Computed values

formula	space group	method	remark	result
NbW2S8	P-3m1	PBEsol+DMFT	-	maximum long-time d-shell magnetic moment in the paramagnetic phase 0.352 Bohr magnetons; largest instantaneous d-electron local moment 1.711 Bohr magnetons; mass enhancement m*/m 1.165
epsilon-Pu	-	HISS	not the ground state	net spin moment 5.9 μ_B/atom